When nickel impurity at the CSL Σ3 (112)[1-10] symmetric tilt boundary in face-centred cubic aluminum (substituting for Al 2.1 Å from the boundary plane, one solute atom per 0.78 nm²) is calculated with r2SCAN meta-GGA (remark: this method missed its lab check; may depend on the cell's size), the segregation energy from a substitutional site in bulk Al (negative if bound) is -0.05 eV.